We ran PBEsol on r²SCAN+rVV10 geometries on a free-standing (001) film of 6 cation layers cut from antipolar orthorhombic (Pbca) Hf0.5Zr0.5O2 (indexed on a 10.0 × 5.2 × 5.1 Å cell, Hf and Zr in alternate planes, with 2 × (O replaced by NH) on each face per 53 Å² cell) (remark: not checked against measurements; the bare film is only metastable) and found that its energy change from the bare film (per O replaced by NH, taking up NH3 and giving off H2O, negative if favorable) is 0.956 eV.